DFT results

LAK on r2SCAN geometries run on Hf-substituted β-Ga2O3 (C2/m, Hf on Ga sites, Hf/(Hf+Ga) = 8.33 at.%, 3.2×10²¹ cm⁻³), periodic array of neutral dopants, site beside 6 O, at the undoped r2SCAN lattice, no spin-orbit coupling (remark: the same calculation in HSE06 missed its lab check) finished: optical effective mass along a (undoped host with as many electrons in rigid bands) = 0.614 m_e, optical effective mass along b (undoped host with as many electrons in rigid bands) = 0.578 m_e, optical effective mass normal to a and b (undoped host with as many electrons in rigid bands) = 0.570 m_e
rev-vdW-DF2 run on reaction Rh(CH2CHCH2)2(CH2CHCH)* → Rh(CH2CHCH2)2* + CH2CHCH* on Si-terminated MnP-type RhSi(011) (axes b < a < c) (remark: the saddle has no imaginary mode on a rigid slab; the barrier may be too low, as DFT didn't follow the whole path) finished: Rh-C distance in the transition state (breaking bond) = 3.07 Å, net Bader charge on the adsorbate in the transition state = -1.93 e, zero-point correction to the forward barrier = 0.01 eV
RPBE//r2SCAN+rVV10 run on α-AlF3(11-20), reaction Al* + 3 F* + CH4(g) → Al vacancy + AlF2(CH3)(g) + HF(g) at a top Al atom (originally bonded to 5 F), 1.39 nm² cell (remark: r2SCAN+rVV10 missed its lab check on which materials etch) finished: overall reaction energy per atom removed = 3.87 eV
DD-RSH-CAM run on molybdenite (molybdenum disulfide) (P6_3/mmc), palladium substituting for molybdenum (remark: a less sure level; a lower state may be missing) finished: emission width at 300 K (electron capture at charge 0) = 0.21 eV
RPBE//rev-vdW-DF2 run on CH3O-covered Si-terminated PtSi(011) (cell axes b < a < c), 1.58 nm² cell (remark: not checked against measurements; the surface itself rearranges; at best metastable in rev-vdW-DF2; may be far too high, as forms that rebuild the surface were set aside) finished: mean formation energy per adsorbate (8.9 per nm², against CH4(g), H2O(g) and H2(g)) = 0.96 eV
scalar-relativistic PBE0 run on free pair of neutral rubidium and lanthanum atoms, lowest electronic state found, relative to the separate atoms (remark: not checked against measurements) finished: interaction energy (2.4 Å apart) = 1.861 eV, interaction energy (2.6 Å apart) = 0.765 eV, interaction energy (2.8 Å apart) = 0.200 eV, interaction energy (3 Å apart) = -0.125 eV, interaction energy (3.25 Å apart) = -0.362 eV
r2SCAN+rVV10 run on rearranged F-containing amorphous HfO2 after adsorption of 6.7 HF/nm², 1.20 nm² cell (remark: a rebuilt layer, which a real surface needn't reach; one patch of a glass that a learned potential made) finished: mean Bader charge before the modification (lifted surface O bonded to 2 H of the added atoms) = -1.34 e, mean Bader charge after the modification (lifted surface O bonded to 2 H of the added atoms) = -1.25 e, mean length of the intact back bonds to Hf before the modification (lifted surface O bonded to 2 H of the added atoms) = 2.205 Å, mean length of the intact back bonds to Hf after the modification (lifted surface O bonded to 2 H of the added atoms) = 2.274 Å
ωB97X-D3(BJ) run on gaseous c-C4H2F4⁻, doublet, anion of: 3,3,4,4-tetrafluorocyclobutene finished: shortest C-C bond length = 1.454 Å, longest C-C bond length = 1.556 Å, C-H bond length = 1.085 Å, C-F bond length = 1.397 Å
r2SCAN ΔSCF run on non-crystalline In–Ga–Zn oxide with [In]:[Ga]:[Zn] = 5:1:3, Zn atom (neighbours O at 2.06, 2.07, 2.10 and 2.22 Å; H at 1.72 Å; nearest metal Zn at 3.02 Å; 1.72 Å from the defect) at interstitial H (charge -1; as H on metal; nearest metals Zn at 1.7 Å, In at 2.0 Å, In at 3.0 Å, Zn at 3.1 Å and In at 3.5 Å) (remark: not checked against measurements; a learned potential made the glass; usually not the lowest form at this charge; without the cell's charged background, about 0.2 eV higher per unit of positive charge) finished: core-level Zn 2p binding-energy shift (relative to its element's mean in the defect-free film) = -0.30 eV
DFT-PBEsol run on P-doped Σ11 (332)[1-10] symmetric tilt grain boundary in bcc Mo, one solute atom per 0.93 nm² (remark: the same calculation in r2SCAN missed its lab check) finished: segregation energy from a substitutional site in bulk Mo (negative if bound) (most stable site) = -1.20 eV
r2SCAN+rVV10 run on initially bare bixbyite In2O3(111) surface after replacement of 0.6 O/nm² with F (2 F per O replaced), reaction O(surface) + 2 HF(g) → 2 F(surface) + H2O(g), 1.78 nm² cell (remark: not checked against measurements) finished: mean reaction energy (from zero up to this coverage) = -2.35 eV
r2SCAN+rVV10 run on one Cl adatom on unsupported puckered single-layer SnSe (remark: not checked against measurements) finished: formation energy when neutral (from Cl2 gas) = -1.10 eV
HSE06 ΔSCF on r2SCAN+rVV10 geometries run on clean (0001)-oriented α-Al2O3 surface, surface Al atom (bonded to 3 O, and to O of the adsorbate; 0.3 Å above the adsorbate-free surface's top heavy atom) beside intact adsorbed SiMe3(OMe), coverage 0.73 per nm² (remark: its lab check passed, but had no case like this; at best metastable, as a reacted form is lower) finished: core-level Al 2p3/2 binding-energy shift (relative to the substrate's own line) = -0.20 eV
harmonic transition-state theory on r2SCAN+rVV10//rev-vdW-DF2 run on the reaction Nb(Cp)* → Nb* + (Cp)* on Si-terminated NbSi2(10-12) (remark: the same calculation in rev-vdW-DF2 missed its lab check on barriers; the surface itself rearranges; a much lower path may exist; DFT didn't follow the whole path) finished: log10 of the backward rate constant in s⁻¹ (300 °C, per site at unit coverages) = 1.1
DFT-r2SCAN run on non-crystalline In–Ga–Zn oxide with [In]:[Ga]:[Zn] = 10:1:1, O atom (bonded to 4 In; 3.97 Å from the defect) at interstitial H (charge -1; as a hydroxyl; nearest metals In at 2.4 Å, In at 2.5 Å, In at 2.5 Å, In at 2.6 Å and In at 3.1 Å) (remark: such values missed their lab check; a learned potential made the glass; it may ionize in a larger cell; metals trap two of the electrons, and in HSE06 such forms are almost never as stable as charge +1; includes a lasting rearrangement of the glass) finished: quadrupole coupling C_Q of ¹⁷O = 3.71 MHz, field-gradient asymmetry η = 0.11
r2SCAN+rVV10 run on AlN (wurtzite, overall cation-site occupancy: Mg 12.5%, Hf 12.5%, dopants in full columns along c), stress-free, Al36Mg6Hf6N48 cell finished: mean Bader charge of Al = 2.50 e, mean Bader charge of Hf = 2.35 e, mean Bader charge of Mg = 1.70 e, mean Bader charge of N = -2.38 e